DFT results

With DFT (r2SCAN), we obtain for an O atom (neighbours Ga at 1.83 Å (which has 4 O), Zn at 1.93 Å (4 O), Zn at 1.94 Å (4 O); 2.43 Å from the defect) at interstitial H (charge -1; as H on metal; nearest metals Ga at 1.6 Å, In at 2.5 Å, In at 2.5 Å, Zn at 2.6 Å and Ga at 2.6 Å) in amorphous InGaZnO4 with a low mass density of 5.53 g cm⁻³ (remark: such values missed their lab check; a learned potential made the glass; usually not the lowest form at this charge; the sign means little, as η is near 1) a ¹⁷O quadrupole coupling C_Q (eQV_zz/h) of -4.46 MHz and an electric field gradient asymmetry parameter of 0.90.